DFT results

## monoclinic Ag$_{2}$GaZn$_{8}$ in #12, (100)-oriented surface, 20.1 Å thin film
N12 results
calculated energy gap: 0.00 eV

## Ca2LaIr in Pnma, (100) surface, 3.8 Å film
HSE06 results
calculated energy gap: 0.00 eV

## CaNbBi2O8 in Cmmm, (010) surface, 7.1 Å film
HSE06 results
calculated energy gap: 0.00 eV

## ZrTi2Mn in P4/mmm
HSEsol results
calculated energy gap: 0.00 eV

## monoclinic AuCuInIrSc$_{4}$ in #10
HSE06 results
calculated energy gap: 0.00 eV

## orthorhombic Ni$_{6}$Pt$_{5}$V in #71, (001)-oriented surface, 16.9 Å thin film
r2SCAN results
calculated energy gap: 0.00 eV

## Zr2O, (010) film, about 8 Å thick, with Ti for the outermost Zr
HISS results
calculated energy gap: 0.00 eV

## orthorhombic Ag$_{2}$Ge$_{3}$HgYb$_{3}$ in #38
HSE12 results
calculated energy gap: 0.00 eV

## monoclinic Cd$_{3}$Mg$_{4}$Te$_{8}$Zn in #5
r2SCAN results
calculated energy gap: 2.15 eV

## orthorhombic Co$_{2}$HfSi$_{2}$ in #69
N12 results
calculated energy gap: 0.00 eV

## hexagonal Al$_{3}$FeSn$_{2}$Y$_{3}$ in #189, (10$\bar{1}$0)-oriented surface, 6.2 Å thin film
HSEsol results
calculated energy gap: 0.00 eV

## LiCu4Zn4 in I4/mmm
HSE03 results
calculated energy gap: 0.00 eV